DFT (r2SCAN) gives Ni₂SnY₄Zn (I4/mcm, No. 140) a formation enthalpy of -0.52 eV/atom.
r2SCAN+D4 predicts that Ir₂Sb₂ThZr (P2₁/m, No. 11) has a formation enthalpy of -0.87 eV/atom.